Calculated properties

hexagonal Ti2PBi [P63/mmc, no. 194], Te-for-P substitution, 1 in every 8 substituted | PBEsol | N(E) within ~0.4 eV of EF 0.507 states/eV per atom
orthorhombic Y3LaTe4 [Cmmm, no. 65] | r2SCAN | N(E) within ~0.4 eV of EF 0.616 states/eV per atom
tetragonal Al4Pd3Y2Mg [P-4m2, no. 115], neutral Y-site vacancy, 40-site supercell | r2SCAN | N(E) within ~0.4 eV of EF 0.542 states/eV per atom
monoclinic MoTa7 [P2/m, no. 10], W-for-Ta substitution (site 2 of 4), 1 in every 28 substituted | r2SCAN | N(E) within ~0.4 eV of EF 1.113 states/eV per atom
orthorhombic Cu4CaSrO6 [Pmm2, no. 25] | r2SCAN | N(E) within ~0.4 eV of EF 0.287 states/eV per atom
tetragonal Zn6CuMn [P4/mmm, no. 123] | PBEsol | N(E) within ~0.4 eV of EF 0.362 states/eV per atom | electron spin polarization in an energy window around EF -24.29 % | largest local spin magnetic moment μ_spin 3.001 μ_B
hexagonal ZrHfN2 [P-6m2, no. 187], Ti-for-Hf substitution, 1 in every 9 substituted | r2SCAN | N(E) within ~0.4 eV of EF 0.259 states/eV per atom
L12 Co3V | mBEEF | N(E) within ~0.4 eV of EF 0.676 states/eV per atom
hexagonal Cu3Ti [P63/mmc, no. 194] | MVS | N(E) within ~0.4 eV of EF 0.894 states/eV per atom
hexagonal tin ditelluride [P63mc, no. 186], Bi-for-Sn substitution, 1 in every 8 substituted | r2SCAN+D3(BJ) | N(E) within ~0.4 eV of EF 0.496 states/eV per atom
V2Mo7 [P-3m1] | PBEsol | N(E) within ~0.4 eV of EF 0.579 states/eV per atom
tetragonal Pt9TiHf2 [P4/mmm, no. 123], neutral Pt-site vacancy (site 3 of 4), 24-site supercell | r2SCAN | N(E) within ~0.4 eV of EF 0.403 states/eV per atom
C15 Laves phase Pt2Ba, Fe-for-Pt substitution, 1 in every 16 substituted | LDA | N(E) within ~0.4 eV of EF 0.570 states/eV per atom | electron spin polarization in an energy window around EF -19.63 % | net spin magnetisation per cell 2.652 μ_B | largest local spin magnetic moment μ_spin 2.830 μ_B
Ti3IrO [Cmcm], Pb substituting for Ir, 1 in 6 | r2SCAN+rVV10 | N(E) within ~0.4 eV of EF 0.681 states/eV per atom
orthorhombic Ta2HfC2 [Immm, no. 71], neutral interstitial C, 35-site supercell | r2SCAN | N(E) within ~0.4 eV of EF 0.305 states/eV per atom
TaNbN2 [P3m1], Sn substituting for Nb (site 1 of 4), 8.33% Sn | PBEsol | N(E) within ~0.4 eV of EF 0.227 states/eV per atom
NiAs-type aluminum arsenide [P63/mmc, no. 194], Cu-for-Al substitution, 5.56% Cu doping | PBEsol | N(E) within ~0.4 eV of EF 0.286 states/eV per atom
rhombohedral TiRu2PbO6 [R3, no. 146], Ga-for-Pb substitution, 1 in every 4 substituted | r2SCAN+rVV10 | N(E) within ~0.4 eV of EF 0.359 states/eV per atom | electron spin polarization in an energy window around EF -58.78 % | net spin magnetisation per cell 7 μ_B | largest local spin magnetic moment μ_spin 0.676 μ_B
D019 YMg3 [P63/mmc, no. 194], neutral interstitial Mg, 24-site supercell | r2SCAN | N(E) within ~0.4 eV of EF 0.602 states/eV per atom
tetragonal Ir3MoZr4 [I4/mmm, no. 139] | r2SCAN+D3(BJ)-ATM | N(E) within ~0.4 eV of EF 0.437 states/eV per atom
monoclinic TiHf5C2N4 [C2/m, no. 12], Zr-for-Hf substitution (site 2 of 3), 10% Zr doping | rSCAN | N(E) within ~0.4 eV of EF 0.273 states/eV per atom
trigonal Ga3Sc9O2 [P-3m1, no. 164], Pb-for-Ga substitution (site 2 of 2), 1 in every 6 substituted | LDA | N(E) within ~0.4 eV of EF 0.882 states/eV per atom
tetragonal Ga4NiPt3La2 [P-4m2, no. 115] | HSE06 | N(E) within ~0.4 eV of EF 0.569 states/eV per atom
tetragonal Ti2LaSrO6 [I-42m, no. 121] | v2-sregTM | N(E) within ~0.4 eV of EF 0.293 states/eV per atom